Calculated properties

Compound  Case  Functional  Remark  Result
a-InGaZnO4 (cooling rate 270 K/ps)  Ga atom (bonded to 4 O; 3.28 Å from the defect) at interstitial H (charge -1; as a hydroxyl; nearest metals Ga at 2.5 Å, Zn at 2.6 Å, Ga at 2.6 Å, In at 2.8 Å and Ga at 3.0 Å)  r2SCAN  not checked against measurements; a learned potential made the glass; metals trap two of the electrons, and in HSE06 such forms are almost never as stable as charge +1; includes a lasting rearrangement of the glass; without the cell's charged background, about 0.2 eV higher per unit of positive charge; with the core hole its sign may differ  Ga 1s binding energy shift in the initial-state approximation, relative to the Ga mean in the pristine film 0.09 eV; Ga 1s binding energy shift without final-state effects, relative to the same atom in the absence of the defect 0.06 eV
Ga-doped wurtzite Al0.75Sc0.25N with Ga on 8.33% of cation sites  (0001) film at +2% biaxial strain, one quasi-random Al32Sc12Ga4N48 cell, lowest unconstrained path found for polarization reversal in 48 formula units  PBEsol  not checked against measurements  ferroelectric switching energy barrier 57.6 meV per formula unit